{"compound": "GaB4As4Sb", "space_group": "I-4", "method": "r2SCAN", "electron band mass [m_0]": 0.30}
{"compound": "trigonal La₂Au", "space_group": "P3̄m1", "method": "PBEsol", "remark": "without LO-TO splitting", "top zone-centre optical mode [cm⁻¹]": 110}
{"compound": "monoclinic VMoSi₂Ge₂", "space_group": "Cm", "method": "MS-PBEl", "electronic density of states near the Fermi level (within about 0.4 eV) [states/eV per atom]": 0.348}
{"compound": "orthorhombic Sc₂AlP", "space_group": "Cmcm", "method": "HISS", "computed energy band gap [eV]": 0.00}
{"compound": "monoclinic ordered Sr₀.₅Ca₀.₅O₂", "space_group": "C2", "system": "biaxially strained by +1.5% in the (001) plane", "method": "r2SCAN", "distance from Sr to its farthest first-shell neighbor [angstrom]": 2.554, "(001) out-of-plane strain [%]": -1.376}
{"compound": "Rh3Zn", "space_group": "Pmmm", "method": "rev-vdW-DF2", "computed energy band gap [eV]": 0.00}
{"compound": "trigonal Sb₃AlN₃P", "space_group": "P3m1", "method": "PBEsol", "remark": "without LO-TO splitting", "top zone-centre optical mode [cm⁻¹]": 649}
{"compound": "CdSnGe2O6", "space_group": "R3", "method": "r2SCAN", "harmonic average of the effective mass of holes over crystal directions [m_0]": 1.175}
{"compound": "Sn3Ge3Se2S2Te2", "space_group": "Cm", "method": "PET-OMAD-S (machine-learned potential)", "volume per atom [Å3/atom]": 24.8}
{"compound": "cubic MoNi₂", "space_group": "Fd3̄m", "method": "vdW-DF", "electronic density of states near the Fermi level (within about 0.2 eV) [states/eV per atom]": 1.461, "polycrystalline shear modulus in the Voigt-Reuss-Hill approximation [GPa]": 93.76, "modulus of elasticity (Hill average) [GPa]": 244.0, "c11 [GPa]": 328.3, "c12 [GPa]": 142.6, "c44 [GPa]": 94.36}
{"compound": "monoclinic Al₄NPBi₂", "space_group": "Pm", "method": "r2SCAN", "D_calc [g/cc]": 5.365, "avg. NN distance rNN [angstrom]": 2.239, "lattice constant a [angstrom]": 6.471, "unit-cell edge length b [angstrom]": 3.880, "length of lattice vector c [angstrom]": 7.038, "β (conventional cell) [deg]": 90.41}
{"compound": "Cd4SSeTe2", "space_group": "P-42m", "system": "+2.25% shear strain between [001] and [100]", "method": "r2SCAN", "energy relative to the unstrained structure [meV per atom]": 0.989, "τ [GPa]": 0.455}
{"compound": "orthorhombic MoC", "space_group": "Cmcm", "method": "r2SCAN-L", "electronic density of states near the Fermi level (within about 0.2 eV) [states/eV per atom]": 0.518, "mean magnitude of the group velocity on the Fermi surface [10⁵ m/s]": 5.609}
{"compound": "orthorhombic TaNb₂CN₂", "space_group": "Amm2", "method": "r2SCAN", "formation energy from the elements [eV atom⁻¹]": -1.01}
{"compound": "RuPtAl2", "space_group": "P4/mmm", "method": "r2SCAN+SOC", "electronic density of states near the Fermi level (within about 0.2 eV) [states/eV per atom]": 0.149}
{"compound": "orthorhombic TiNb₅", "space_group": "Cmmm", "system": "under 5 GPa pressure", "method": "HSE03", "electronic density of states near the Fermi level (within about 0.2 eV) [states/eV per atom]": 1.200}
{"compound": "cubic Bi₁₂SnO₂₀", "space_group": "I23", "method": "HISS", "lowest zone-center optical phonon frequency (negative if imaginary) [cm⁻¹]": 40.43}
{"compound": "rhombohedral CdBiSbTe", "space_group": "R3m", "method": "SCAN", "remark": "doubtful: it includes the strain energy of another functional's geometry", "formation energy from the elements [eV atom⁻¹]": -0.08}
{"compound": "tetragonal GeSi₅C₆", "space_group": "P4̄m2", "method": "HSE06", "computed energy band gap [eV]": 2.22}
{"compound": "monoclinic ordered Cs₀.₅Rb₀.₅LiMgO₂", "space_group": "Cm", "method": "MACE-MPA-0+D3(BJ) (machine-learned potential)", "polycrystalline shear modulus in the Voigt-Reuss-Hill approximation [GPa]": 19.58, "modulus of elasticity (Hill average) [GPa]": 51.87, "maximum phonon frequency at Γ (simulation cell) [cm⁻¹]": 586.4, "Poisson's ratio νH in the Hill approximation": 0.325, "polycrystalline longitudinal sound velocity [km s⁻¹]": 4.395, "transverse elastic wave velocity in the polycrystal [km s⁻¹]": 2.239}
{"compound": "monoclinic NaAgF₂", "space_group": "P2₁/m", "method": "r2SCAN", "lowest zone-center optical phonon frequency (negative if imaginary) [cm⁻¹]": 64.70, "mean electronic dielectric constant ε∞": 2.860, "long-wavelength refractive index n∞ averaged over polarisation directions": 1.691}
{"compound": "tetragonal ScTaGa", "space_group": "P4/nmm", "method": "SG4", "electronic density of states near the Fermi level (within about 0.4 eV) [states/eV per atom]": 0.731}
{"compound": "tetragonal Ba₂NbO₄", "space_group": "I4/mmm", "method": "r2SCAN", "lowest zone-center optical phonon frequency (negative if imaginary) [cm⁻¹]": 91.74}
{"compound": "orthorhombic Hf₅ZrAuSn", "space_group": "Pmm2", "method": "PET-OMat-S (machine-learned potential)", "volume per atom [Å3/atom]": 21.1}